Simulation summary

Task: estimate the r²SCAN result for the (10-2) surface of Ti3BN in P21/m.
Answer: vacuum work function 4.7 eV

Q: What does r²SCAN give for the (101̄3) surface of BePTb in P6₃/mmc?
A: The vacuum work function is 3.5 eV.

Q: What does r²SCAN give for the (001) surface of HfN₄Ti₄ in I4/m?
A: The vacuum work function is 2.8 eV.

Q: What does r²SCAN give for the (112̄1) surface of Ni₅Pa in P6/mmm?
A: The vacuum work function is 4.2 eV.

Task: estimate the r²SCAN result for the (001) surface of Au₂B₄Hf₂Ti in Immm.
Answer: vacuum work function 5.1 eV

Task: estimate the r²SCAN result for the (201) surface of AlCaCu₄ in Cmmm.
Answer: vacuum work function 3.8 eV

Q: What does r²SCAN give for the (201) surface of Hf3Ge in P42/n?
A: The vacuum work function is 3.6 eV.

Q: What does r²SCAN give for the (100) surface of AlOs₂Re₂V₃ in I4/mmm?
A: The vacuum work function is 4.9 eV.

Q: What does r²SCAN give for the (011) surface of Zr3AlGe2Si3 in Cmcm?
A: The vacuum work function is 4.7 eV.

Task: estimate the r²SCAN result for the (11-20) surface of ZrZnPb in P63/mmc.
Answer: vacuum work function 4.0 eV

Task: estimate the r²SCAN result for the (110) surface of Ge₁₀Os₄Y₅ in P4/mbm.
Answer: vacuum work function 3.6 eV

Task: estimate the r²SCAN result for the (100) surface of CaCu₄Y₄Zn in P4/m.
Answer: vacuum work function 2.9 eV